First-principles data

W2S3Te, Se_S (site 2 of 3) in a sheet, 16.7% Se doping / DFT-HSE06 (remark: doubtful) / EA 4.17 eV
K2NiF4-type Ca2SiO4, Sb_Si, 1/5 substitution / DFT-HSE06 / calculated widest band gap in the vicinity of the Fermi level 3.410 eV / calculated occupied-unoccupied gap 1.097 eV / net spin magnetisation per cell 1 μB / maximum atom-resolved spin moment 0.398 μB